Cs3Bi3SnS8 (R-3m); r²SCAN+rVV10; magnitude of e²qQ/h at the Bi site 43.3 MHz; highest ν_NQR(Bi) 6.77 MHz; Vzz(Sn) 1.60 ×10²¹ V/m²; asymmetry parameter of the electric field gradient at Sn 0.00
Hf2TiRu3 (P4/mmm); r2SCAN; average QTAIM atomic volume of Hf 12.6 Å^3; average QTAIM atomic volume of Ti 9.5 Å^3; average QTAIM atomic volume of Ru 20.5 Å^3
NaTl2InCl4 (P2/m); r²SCAN+rVV10 shifted to the HSE06 gap; long-wavelength refractive index 2.09; clamped-ion dielectric permittivity ε(∞) 4.37; refractive index n (λ = 589 nm) 2.29; birefringence in the long-wavelength limit 0.022; Δn at 589 nm 0.048; direct absorption edge (α = 1 μm⁻¹) 2.19 eV
V8Ga2P (C2/m); r2SCAN; PDOS(EF) of vanadium 3d orbitals per eV per atom of V 0.90; PDOS(EF) of gallium 4s orbitals per eV per atom of Ga 0.022; PDOS(EF) of gallium 4p orbitals per eV per atom of Ga 0.11; PDOS(EF) of phosphorus 3p orbitals per eV per atom of P 0.051
cubic ZrP2O7 (Pa-3); r2SCAN; average QTAIM atomic volume of Zr 10.0 Å^3; average QTAIM atomic volume of P 2.7 Å^3; average QTAIM atomic volume of O 17.7 Å^3
AuZn8 (I4/mmm); r2SCAN; average volume per atom 14.5 Å³ per atom
eta2-CuAl; r2SCAN; 44 component of the elastic stiffness tensor in Voigt notation 89.9 GPa; 55 component of the elastic stiffness tensor in Voigt notation 70.4 GPa; 66 component of the elastic stiffness tensor in Voigt notation 78.0 GPa; 15 component of the elastic stiffness tensor in Voigt notation 18.1 GPa; 25 component of the elastic stiffness tensor in Voigt notation 0.1 GPa; 35 component of the elastic stiffness tensor in Voigt notation 6.9 GPa
RbTlSiS3 (C2/m); r²SCAN+rVV10; average volume per atom 27.7 Å³ per atom
Nb3V2Rh (Cmmm); r2SCAN; average QTAIM atomic volume of Nb 16.4 Å^3; average QTAIM atomic volume of V 12.7 Å^3; average QTAIM atomic volume of Rh 19.6 Å^3
CaNiSc4O8 (R3m); r²SCAN+U; Vzz(Ca) 0.68 ×10²¹ V/m²; asymmetry parameter of the electric field gradient at Ca 0.00; magnitude of e²qQ/h at the Ca site 0.670 MHz; highest ν_NQR(Ca) 0.143 MHz; Vzz(Ni) 0.45 ×10²¹ V/m²; asymmetry parameter of the electric field gradient at Ni 0.00
MnGeO (Pmn21); r2SCAN; PDOS(EF) of manganese 3d orbitals per eV per atom of Mn 0.18; PDOS(EF) of germanium 4s orbitals per eV per atom of Ge 0.055; PDOS(EF) of germanium 4p orbitals per eV per atom of Ge 0.21; PDOS(EF) of oxygen 2p orbitals per eV per atom of O 0.056
BaPt2InSn (P21/m); r2SCAN; average QTAIM atomic volume of Ba 25.5 Å^3; average QTAIM atomic volume of Pt 27.2 Å^3; average QTAIM atomic volume of In 21.1 Å^3; average QTAIM atomic volume of Sn 20.9 Å^3
TiAu2Zn2 (Cmcm); r2SCAN; mean atoms-in-molecules (AIM) charge on Ti 1.48 e; mean atoms-in-molecules (AIM) charge on Au -0.98 e; mean atoms-in-molecules (AIM) charge on Zn 0.24 e
Fr2NpF6 (P-3m1); r²SCAN+U; Np local moment 2.58 μB
Sr2La3NpN6 (C2/m); r2SCAN; Vzz(Sr) 3.24 ×10²¹ V/m²; asymmetry parameter of the electric field gradient at Sr 0.66; magnitude of e²qQ/h at the Sr site 23.9 MHz; highest ν_NQR(Sr) 3.84 MHz
magnesiochromite (MgCr2O4); r²SCAN+U; 3d-projected electron count per Cr site in the occupied bands 4.1; barycentre of the filled part of the Cr 3d band referenced to the valence band edge Ev -2.19 eV; 2p-projected electron count per O site in the occupied bands 5.1; barycentre of the filled part of the O 2p band referenced to the valence band edge Ev -3.62 eV
Hf2TiC2 (C2/m); r2SCAN; mean atoms-in-molecules (AIM) charge on Hf 1.60 e; mean atoms-in-molecules (AIM) charge on Ti 1.22 e; mean atoms-in-molecules (AIM) charge on C -2.22 e
Gd3NbO4S3 (Pna21); r2SCAN; electron density-of-states effective mass 14 m_e; conduction band effective density of states Nc at 300 K 1.3e+21 cm^-3; energy difference from the first conduction band to the next with the same spin 0.00 eV; mh 1.2 m_e; density-of-states mass md* for holes 1.9 m_e; effective density of states for holes at T = 300 K 6.6e+19 cm^-3
Sr8Pd3Ag2 (Cmmm); r2SCAN; 4d-projected electron count per Pd site in the occupied bands 9.7; barycentre of the filled part of the Pd 4d band referenced to the Fermi energy -2.77 eV; 4d-projected electron count per Ag site in the occupied bands 9.9; barycentre of the filled part of the Ag 4d band referenced to the Fermi energy -5.14 eV
CaMg6In2 (P4/mmm); r2SCAN; ε′(633 nm) -24; ε2 at 633 nm 19
RaInP (Pnma); r²SCAN+rVV10; nearest-neighbour In–P distance 2.63 Å; nearest-neighbour Ra–P distance 3.27 Å
La4Sn2Sb (I-42d); r2SCAN; Vzz(La) -5.29 ×10²¹ V/m²; asymmetry parameter of the electric field gradient at La 0.36; magnitude of e²qQ/h at the La site 26.4 MHz; highest ν_NQR(La) 5.58 MHz; Vzz(Sn) 4.78 ×10²¹ V/m²; asymmetry parameter of the electric field gradient at Sn 0.31
Mn2In2O7 (Fd-3m); r²SCAN+U; total magnetic moment per atom 0.55 Bohr magnetons per atom
BaAg4Te3 (P4/mmm); HSE06; calculated band gap Eg 0.84 eV
Sc4PS3 (I4/mmm); r2SCAN; 400–700 nm absorption cross section per volume of a sphere in water in the small-particle limit 29 μm²/μm³; 700–1350 nm absorption cross section per volume of a sphere in water in the small-particle limit 13 μm²/μm³
MnFe4Ir15 (P4/mmm); r2SCAN; nearest-neighbour Fe–Ir distance 2.69 Å; shortest Ir–Ir distance 2.69 Å; nearest-neighbour Mn–Ir distance 2.69 Å
NaSnMoF6 (P-31c); r²SCAN+U; ΔHf -2.69 eV/atom
Sr5MnS6 (C2/m); r²SCAN+rVV10; calculated smallest valence-to-conduction band separation at the same k-point 2.57 eV
Cs2NbCl4F2 (I4/mmm); r²SCAN+rVV10; CBM effective mass 19.00 m_e
WRu5Si4 (P4/mmm), 99Ru nuclear gamma resonance (NGR) spectrum; r2SCAN; mean isomer shift δ with respect to metallic ruthenium -0.34 mm/s
TaCoRu2 (P4/mmm); r2SCAN; calculated energy gap including spin-orbit interaction 0.00 eV
C12H8CuN5S2 (P-1); r²SCAN+rVV10; shear modulus G 5.6 GPa; tensile modulus 14.7 GPa; Poisson coefficient 0.32; ρ_calc 1.82 g/cc; hydrostatic bulk modulus 11.9 GPa; universal anisotropy factor AU 3.8